r2SCAN+rVV10 gives the NbSb2 (20-1) [C2/m]/MgI2 (0001) [P-3m1] interface a shortest distance across the interface of 3.88 Å and an interfacial dipole of 0.301 eV.
r2SCAN+rVV10 with HSE06 band edges predicts that a film of BN (0001) [P63/mmc] on Sr3GaN3 (0001) [P63/m] has a valence band offset (film relative to the substrate) of -2.99 eV and a conduction band offset (film relative to the substrate) of 1.11 eV.
r2SCAN+rVV10 with HSE06 band edges gives a film of Bi2Se3 (0001) [R-3m] on Bi2S3 (100) [Pnma] a valence band offset (film relative to the substrate) of 0.269 eV and a conduction band offset (film relative to the substrate) of -1.14 eV.
HSE06 with spin–orbit coupling predicts that an InxGa1−xAs (x = 0.5625)/Al0.625Ga0.375As0.125Sb0.875 heterostructure (substrate: InP(001)) has a conduction band offset (second layer relative to the first layer) of 0.936 eV, a valence band offset (first layer relative to the second layer) of -0.482 eV, a theoretical band gap E_g of the first layer of 0.601 eV and a theoretical band gap E_g of the second layer of 1.05 eV.
r2SCAN gives W6RuC7 (P-6m2) a weight gain in the first step of nickel uptake of 109.4 %.
r2SCAN+rVV10 with HSE06 band edges predicts that Im-3m Na(110) on P63mc AlN(11-20) (remark: this method failed a lab check: a barrier's change between two metals on one substrate) has an electron barrier height of 2.26 eV and a hole barrier height of 3.38 eV.
r2SCAN+rVV10 with HSE06 band edges gives Fm-3m KBr(100) on Pmn21 Cu2MgSiSe4(010) a valence band offset (film relative to the substrate) of -1.68 eV and a conduction band offset (film relative to the substrate) of 1.72 eV.
r2SCAN+rVV10 predicts that the VN (100)/ML MoSi2N4 junction has an unrelaxed interfacial cleavage energy of 0.440 J m⁻², an out-of-plane spacing between the 2D layer and the electrode of 3.18 Å, a work function Φ of the contact of 3.79 eV and a ΔE_vac on adding the sheet of -0.173 eV.